Computed values

Hf$_2$O$_8$SnTi [P2] / PBE (remark: doubtful) / mean electron mass: 1.29 electron masses